trigonal NbSiC2 [P3m1, #156] / RPBE / average DOS within approximately ±0.4 eV of the Fermi level: 0.415 states/eV per atom
tetragonal KLaSn2O6 [P4/mmm, #123], +2% uniaxial strain along [001] / PBE+D3(BJ) / calculated band gap: 1.38 eV